LiBa2CuP2 [#187], (11-20)-oriented surface, 8.6 Å film by DFT-HSE06 -> mean distance to the closest neighbouring atom 2.584 Å, distance between the top and bottom atomic planes of the slab 6.696 Å, minimum interatomic distance 2.270 Å
Ta2Sn3S2Se8 [#156], neutral Se vacancy (site 6 of 8), 45-atom cell by optB88-vdW -> mean density of states in a window of roughly ±0.4 eV centred on EF 0.324 states/eV per atom